{"formula": "GaAlNP", "sg": "Pmc21, No. 26", "xc": "PET-OMAD-S (machine-learned potential)", "ΘD (elastic) [K]": 554.8}
{"formula": "(110)-oriented zinc-blende CdSe surface", "sg": "F-43m, No. 216", "case": "11.0 Å film", "xc": "Stillinger-Weber (force field)", "γ_surf [J/m²]": 0.78}
{"formula": "Sr2Fe4P3Br3", "sg": "Amm2, No. 38", "xc": "DFT (PBEsol)", "atomic volume [Å³/atom]": 20.9}
{"formula": "ZrRuO4", "sg": "Cmmm, No. 65", "case": "bismuth atom occupying a ruthenium lattice site, 1 in 4", "xc": "DFT (PBE)", "remark": "doubtful: the moment doesn't fit the electron count, so bands are partly filled on this k-mesh", "net magnetic moment of the simulation cell (spin only) [μB]": 1.69, "maximum local spin moment [μB]": 1.038}
{"formula": "Ga3Al3As2PSb3", "sg": "P31m", "xc": "HSE06@PBE", "calculated band gap Eg [eV]": 0.73}
{"formula": "(010)-oriented AlNbO4 surface", "sg": "Cmmm, No. 65", "case": "9.7 Å film", "xc": "HSE06 hybrid DFT", "ionization potential [eV]": 8.12}
{"formula": "(010)-oriented TaNSe surface", "sg": "P21/c, No. 14", "case": "5.7 Å film", "xc": "DFT-LDA", "average distance from each atom to its closest neighbor [Å]": 2.134, "height difference between the highest and lowest nuclei in the film [Å]": 5.880, "minimum interatomic distance [Å]": 1.863}
{"formula": "(010)-oriented ZrNiSi2 surface", "sg": "Pmn21, No. 31", "case": "11.3 Å film", "xc": "DFT-LDA", "calculated band gap Eg [eV]": 0.00}
{"formula": "ordered W0.25Mo0.75N", "sg": "P-6m2, No. 187", "xc": "DFT (PBEsol)", "a-axis lattice constant [Å]": 2.835, "lattice constant c [Å]": 11.35}
{"formula": "akimotoite (MgSiO3)", "sg": "R-3, No. 148", "case": "(11-20) surface, 4.7 Å film", "xc": "r2SCAN meta-GGA", "remark": "doubtful: it includes the strain energy of another functional's geometry", "γ_surf [J/m²]": 1.43}
{"formula": "(100)-oriented LiCu2P2 surface", "sg": "I4/mmm, No. 139", "case": "7.8 Å film", "xc": "SevenNet-l3i5 (machine-learned potential)", "γ_surf [J/m²]": 0.60}
{"formula": "Zr3C2", "sg": "R-3c, No. 167", "case": "nitrogen atom occupying a carbon lattice site, 6.25% N", "xc": "r2SCAN meta-GGA", "a-axis lattice constant [Å]": 5.742, "lattice constant c [Å]": 16.20, "mean distance between the dopant and its 6 nearest neighbours [Å]": 2.317, "change in average atomic volume [%]": -0.430}
{"formula": "LuAu2In", "sg": "Fm-3m", "case": "Mg substituting for In, 1 in 8", "xc": "DFT (PBE)", "remark": "doubtful", "substitutional energy [eV]": -0.60}
{"formula": "MgSc2Al", "case": "slab cut parallel to the (110) plane, about 7 Å thick", "xc": "DFT (PBE)", "remark": "doubtful: the cell isn't fully relaxed", "electron work function [eV]": 4.15}
{"formula": "In2Ga4ScAlO12", "sg": "P1, No. 1", "xc": "PBE0+D3(BJ)-ATM", "calculated band gap Eg [eV]": 4.62}
{"formula": "zinc-blende Si0.5Ge0.5", "sg": "F-43m, No. 216", "xc": "DFT-LDA", "atomic volume [Å³/atom]": 20.9}